[collision-limit rate theory on ωB97M-V//ωB97X-D3(BJ)] gas-phase ligand-exchange reaction Nb(CH3)3Cl2 + BH3 → NbH(CH3)3Cl + BH2Cl (remark: not checked against measurements; no saddle was found, and the real rate may be far lower; the pair may be trapped as a complex): log10 of an upper bound on the rate constant in cm³ molecule⁻¹ s⁻¹ (100 °C, high-pressure limit) = -16.9, log10 of an upper bound on the rate constant in cm³ molecule⁻¹ s⁻¹ (200 °C, high-pressure limit) = -14.9, log10 of an upper bound on the rate constant in cm³ molecule⁻¹ s⁻¹ (300 °C, high-pressure limit) = -13.6, log10 of an upper bound on the rate constant in cm³ molecule⁻¹ s⁻¹ (400 °C, high-pressure limit) = -12.6
[r2SCAN+rVV10] gaseous cyclopentadiene (CpH), C atom (bonded to 2 H and 2 C), free molecule: bond length C-H = 1.10 Å, shortest bond length C-C = 1.49 Å, longest bond length C-C = 1.50 Å